Computed values

Calculations on randomly placed Ru vacancies in RuSi (Pm-3m) (2.8 per 100 lattice sites, or 6% of the Ru sites) with DFT-PBEsol yield a typical Ru–Ru nearest-neighbor distance of 2.89 Å, a typical interatomic distance from ruthenium to the closest silicon atom of 2.50 Å and a typical Si–Si nearest-neighbor distance of 2.88 Å.